Calculations on BaNb7O9(001) (#123) with RPBE (remark: on the BaO side of (001), O next to Ba, H to O) yield an E_ads(dissociated H2O, adjacent fragments, RPBE) of -1.06 eV.

Calculations on Ti4N5(001) (#87) with RPBE (remark: on (001), O next to Ti, H to N) yield an E_ads(dissociated H2O, adjacent fragments, RPBE) of -0.70 eV.

Calculations on Nb2NiAs(100) (#11) with RPBE (remark: on (100), next to Nb and Ni) yield an E_ads(dissociated H2O, adjacent fragments, RPBE) of -0.80 eV.